{"compound": "diamond (C)", "system": "lithium substitutional (LiC), charge -1, spin 1, about Cs symmetry, nucleus: C with 4 C at 1.53 to 1.55 Å, 4.48 Å from the atom with the most spin, mean of 2 alike", "method": "PBEsol on HSE06 geometries", "A_iso(¹³C) [MHz]": 7.69, "dipolar part of the ¹³C hyperfine interaction, (A∥ − A_iso)/2 [MHz]": 1.38, "Voronoi spin population of the atom [electrons]": 0.020}
{"compound": "4H-SiC", "space_group": "P6_3mc", "system": "iridium at the silicon position (IrSi), 4H polytype, charge 0, spin 1/2, on the hexagonal site of Si, about Cs symmetry, nucleus: C with 4 Si at 1.88 to 1.89 Å, 4.76 Å from the atom with the most spin, mean of 2 alike", "method": "DD-PBE0 on HSE06 geometries", "A_iso(¹³C) [MHz]": 18.9, "dipolar part of the ¹³C hyperfine interaction, (A∥ − A_iso)/2 [MHz]": 1.61, "Voronoi spin population of the atom [electrons]": 0.018}